Simulation summary

Compound  Symmetry  Method  Remark  E_mix (ref. Cs₃Na₃As₂ and Rb₃Na₃As₂, both R3̄m) [meV/atom]
As2 Cs1 Na3 Rb2  R3̄m  HSE06 hybrid DFT  doubtful: the cell and its end members may not have kept one structure  -10.11
As2 Cs2 Na3 Rb1  R3̄m  OFR2  doubtful: the cell and its end members may not have kept one structure  15.94